Calculations on Ni₃CuAl₃ in R3m with PBEsol+DMFT yield a largest lasting moment of a d shell in the paramagnet of 0.340 μB, a largest instantaneous moment of a d shell of 1.030 μB and a mass enhancement of the quasiparticles of 1.696.
With PBEsol+DMFT, we obtain for a (111) thin film of TiAl₃ (approximately 11 Å thick, with Ir on the outermost Al sites) a largest lasting moment of a d shell in the paramagnet of 0.290 μB, a largest instantaneous moment of a d shell of 1.666 μB and a mass enhancement of the quasiparticles of 1.131.